DFT results

Within PBEsol, Sn4SSeTe2 (P4/mmm) is found to have a cell volume per atom of 28.3 Å³ per atom.